Compound	Symmetry	System	Theory	Result
V3Ti2CN4	P-6m2	on the lattice of Ti2Nb3CN4	PBEsol+SOC	density of states within about 0.2 eV of the Fermi energy 0.550 states/eV per atom; highest spin magnetic moment among all atomic sites 0.418 μB; maximum absolute local orbital moment 0.008 μB
In3RuIr2Mg3	P-62m	-	r2SCAN+SOC	density of states within about 0.2 eV of the Fermi energy 0.623 states/eV per atom
Ni2W	Immm	+2% biaxial strain in the (001) plane, other dimensions held	DFT-PBEsol	density of states within about 0.2 eV of the Fermi energy 0.627 states/eV per atom; mean Fermi velocity ⟨v_F⟩ 4.090 10⁵ m/s; strain energy 18.55 meV per atom; mean in-plane stress (negative in compression) 11.74 GPa
tantalum digermanide	I4/mmm	on the lattice of MoGe2	optB88-vdW	density of states within about 0.2 eV of the Fermi energy 0.282 states/eV per atom; mean Fermi velocity ⟨v_F⟩ 7.826 10⁵ m/s